Computed values

When a phosphorus atom occupying an oxygen lattice site (PO) in monoclinic hafnium oxide (O site with Hf coordination number 4 and average bond distance 2.20 Å, supercell moment 0 μB for charge +5, 1 μB for charge +4, metastable atomic arrangement for charge +5) is calculated with DD-r2SCAN (remark: it has rearranged away from the named sites; one charge is never the lowest (negative U); an unsure charge correction; such values missed their lab check), the Eem for electron capture at q = +5 (vertical, if radiative) is 1.50 eV and the vertical defect-to-conduction-band transition energy, initial charge +4 is 6.16 eV. We ran r2SCAN on a lattice vacancy neighboring an indium substitutional (VSi–InSi) in diamond cubic silicon (space group Fd-3m) (spin magnetic moments of 0 and 1 μB in charge states +1 and 0, respectively) (remark: it has rearranged away from the named sites; such energies were too low in their lab check) and found that its Eem for electron capture at q = +1 (vertical, if radiative) is 0.58 eV, its vertical defect-to-conduction-band transition energy, initial charge 0 is 0.62 eV, its vertical emission energy for recombination of a valence band hole with the defect in charge state 0 is 0.15 eV and its vertical photoionisation energy for hole release from charge state +1 is 0.20 eV. We ran DD-r2SCAN on an iron interstitial (Fe_i) in beta-silicon nitride (spin magnetic moments of 3 and 2 μB in charge states +1 and 0, respectively) (remark: such values missed their lab check) and found that its Eem for electron capture at q = +1 (vertical, if radiative) is 0.90 eV, its vertical defect-to-conduction-band transition energy, initial charge 0 is 2.00 eV, its vertical emission energy for recombination of a valence band hole with the defect in charge state 0 is 4.95 eV and its vertical photoionisation energy for hole release from charge state +1 is 6.05 eV.